Computed values

crystal, case, method, remark, result
short-circuited capacitor of tetragonal P4mm BaTiO3(001) with Co-terminated CoAl(001) electrodes, "TiO2-terminated film of 17 cation planes, CoAl electrodes (CsCl structure) coherently strained to the film, sharp interfaces, monodomain", self-consistent HSE06 on r²SCAN+rVV10 geometries, "not checked against measurements; carriers spilled into the film in r2SCAN+rVV10, so barriers and fields reflect a pinned band edge, not the interface; a hybrid is unreliable in the metal", normal component of the electric field within the film (negative if directed against the polarisation) -2.2 MV/cm
gas-phase dissociation Zr(NCO)(NMe2)3 → Zr(NMe2)3 + NCO, -, r²SCAN-D4//ωB97X-D3(BJ), not checked against measurements, bond dissociation energy (BDE) at 0 K 5.30 eV